* tausonite (strontium titanate), niobium dopant on a strontium site: r2SCAN meta-GGA (remark: the spin is unsure) number of unpaired electrons in the +3 charge state 0.0, number of unpaired electrons in the +2 charge state 1, on-site magnetic moment of Nb in the +2 charge state, integrated over the PAW sphere 0.73 Bohr magnetons
* YAG (Y3Al5O12) (Ia-3d), Re on Al's site, on the 16a site with 6 O neighbours at a mean 1.92 Å: r2SCAN meta-GGA (remark: the spin is unsure) number of unpaired electrons in the -2 charge state 0.0, on-site magnetic moment of Re in the +3 charge state, integrated over the PAW sphere 0.81 Bohr magnetons, on-site magnetic moment of Re in the +2 charge state, integrated over the PAW sphere 1.64 Bohr magnetons, on-site magnetic moment of Re in the +1 charge state, integrated over the PAW sphere 2.51 Bohr magnetons, on-site magnetic moment of Re in the 0 charge state, integrated over the PAW sphere 1.72 Bohr magnetons, on-site magnetic moment of Re in the -1 charge state, integrated over the PAW sphere 0.96 Bohr magnetons
* ordered Mg$_{0.75}$Cd$_{0.25}$Te (P$\bar{4}$3m), rhenium dopant on a cadmium site, atomically ordered alloy: r2SCAN+rVV10 (remark: the spin is unsure) number of unpaired electrons in the +3 charge state 2, number of unpaired electrons in the -1 charge state 4
* ordered AlSb$_{0.5}$As$_{0.5}$ (P$\bar{4}$m2), interstitial titanium, atomically ordered alloy: r2SCAN+rVV10 (remark: the spin is unsure; a lower state may be missing) number of unpaired electrons in the +2 charge state 2, number of unpaired electrons in the +1 charge state 3, on-site magnetic moment of Ti in the +2 charge state, integrated over the PAW sphere 1.45 Bohr magnetons, on-site magnetic moment of Ti in the +1 charge state, integrated over the PAW sphere 1.81 Bohr magnetons
* ferroelectric LiNbO3 (R3c), interstitial Pt: r2SCAN meta-GGA (remark: the spin is unsure; a lower state may be missing; the guest may have taken a host atom's site) number of unpaired electrons in the +6 charge state 2, number of unpaired electrons in the +5 charge state 1, number of unpaired electrons in the +4 charge state 0.0, number of unpaired electrons in the +2 charge state 0.0, number of unpaired electrons in the 0 charge state 0.0, on-site magnetic moment of Pt in the +6 charge state, integrated over the PAW sphere 0.61 Bohr magnetons
* ordered Mg$_{0.5}$Zn$_{0.5}$O (Pmc2$_{1}$), interstitial molybdenum, atomically ordered alloy: r2SCAN meta-GGA (remark: the spin is unsure; a lower state may be missing; the guest may have taken a host atom's site) number of unpaired electrons in the +4 charge state 2
* wurtzite BeO (P63mc), Ir on Be's site: r2SCAN meta-GGA (remark: the spin is unsure) number of unpaired electrons in the -5 charge state 0.0, on-site magnetic moment of Ir in the +2 charge state, integrated over the PAW sphere 0.62 Bohr magnetons, on-site magnetic moment of Ir in the +1 charge state, integrated over the PAW sphere 1.34 Bohr magnetons, on-site magnetic moment of Ir in the -1 charge state, integrated over the PAW sphere 1.45 Bohr magnetons, on-site magnetic moment of Ir in the -2 charge state, integrated over the PAW sphere 0.77 Bohr magnetons